| Crystal | Theory | Remark | v_Mo migration energy, [1-10] direction [eV] | v_Mo migration energy, [33-1] direction [eV] | Activation energy for Mo self-interstitial migration along [1-10] [eV] |
|---|---|---|---|---|---|
| Mo self-diffusion along the Σ19 (116)[1-10] symmetric tilt grain boundary in bcc Mo | RPBE | the same calculation in r2SCAN missed its lab check | 0.56 | 1.90 | 0.77 |